compound; space group; system; functional; remark; result
Ba₂LaO₃; Immm; native oxygen interstitial; r2SCAN; -; "binding energy of one added O atom 4.30 eV; volume that one added O atom takes up 22.5 Å³; change of the cell's net moment with one O atom added 0.00 μB"
PtAs; P3̄m1; oxygen interstitial; r2SCAN; with the framework broken; binding energy of one added O atom 0.41 eV